1. Ca3NBi [P63/mmc]: PBEsol E_form -1.07 eV/atom
2. Zr2CAs [R3m]: HSE06 E_form -1.10 eV/atom
3. Mg2TeO5 [Cmcm]: rMS-RPBEl E_form -1.80 eV/atom
4. Co2NiMgN [P4/mmm]: SCAN (remark: doubtful: it includes the strain energy of another functional's geometry) E_form -0.19 eV/atom
5. Ba3Sb2S4Te2 [R-3m]: rVV10 E_form -1.33 eV/atom
6. Ag2Zr2Zn [I4/mmm]: N12 E_form -0.09 eV/atom
7. SrCa2Ag [P4mm]: PBEsol E_form -0.13 eV/atom
8. La2Y2Ge2O [I4/mmm]: HSE06 (remark: doubtful: it includes the strain energy of another functional's geometry) E_form -1.54 eV/atom
9. CoNi2Ag [R-3m]: PET-OMat-S (machine-learned potential) E_form 0.19 eV/atom
10. CdSb2S4 [C2/m]: HSE06+D3(BJ) E_form -0.50 eV/atom
11. Ca2MoSeO8 [I-4]: PBEsol E_form -2.19 eV/atom
12. TaRu2Al3 [P4mm]: MS-B86bl (remark: doubtful: it includes the strain energy of another functional's geometry) E_form -0.58 eV/atom
13. PdAuAgCu [I-4m2]: r2SCAN E_form -0.08 eV/atom
14. Fe2In3 [P-3m1]: PET-OMat-S (machine-learned potential) E_form 0.14 eV/atom
15. ZnGa2PbN4 [Pmm2]: PBEsol E_form -0.02 eV/atom
16. Ti2MoAl [Ama2]: HSE06 E_form -0.25 eV/atom